Simulation summary

When an O atom (bonded to 2 In and 2 Ga; to 2 Ga and 1 Zn without the defect; 1.70 Å from the defect) at an O vacancy holding one H (charge -1; as H on metal; the missing O was bonded to 2 Ga and 1 Zn; nearest metals In at 2.0 Å, In at 2.1 Å, In at 2.4 Å, Ga at 2.8 Å and Ga at 3.5 Å) in InGaZnO₄ in the amorphous phase is calculated with HSE06 on r2SCAN geometries (remark: such values missed their lab check; a learned potential made the glass; it may ionize in a larger cell; metals trap two of the electrons, and in HSE06 such forms are almost never as stable as charge +1), the quadrupole coupling C_Q of ¹⁷O is 2.11 MHz.